Simulation summary

* Sc$_2$ZrAl$_6$ (P6/mmm), neutral missing Zr atom (v$_{Zr}$), 54-atom host supercell: r2SCAN+D3(BJ) density of electronic states g(E) within roughly 0.4 eV on either side of the Fermi level 0.353 states/eV per atom
* ScRhTe (F$\bar{4}$3m), Pd incorporated on the Rh sublattice (Pd$_{Rh}$), 1 of 8 replaced: rev-vdW-DF2 calculated width of the largest electronic gap close to E$_F$ 0.411 eV, calculated E$_{LUMO}$ − E$_{HOMO}$ 0.000 eV